First-principles data

crystal	symmetry	case	method	In EFG Vzz [10²¹ V/m²]	asymmetry parameter of the electric field gradient at the indium site	¹¹⁵In NQCC [MHz]	resonance frequency of the uppermost ¹¹⁵In NQR line [MHz]
AgHg2InSe4	No. 121	element: In	r2SCAN+rVV10	0.03	0.00	0.6	0.1